crystal  case  theory  remark  vertical level above valence band of amorphous Si3N4 (charge -2 to -1) [eV]  relaxation energy after the vertical transition (charge -2 to -1) [eV]  mass-weighted displacement ΔQ between the charge states (-1/-2) [amu^½ Å]
N interstitial near the SiO2/Si3N4 interface  3.1 Å into the amorphous Si3N4 from interface 1, bonded to 1 N + 2 Si at charge +1, bonded to 3 Si at charge -3  DFT-HSE06  one site in one model; a metastable level; this method missed its lab check; includes rebonding  0.81  2.56  3.6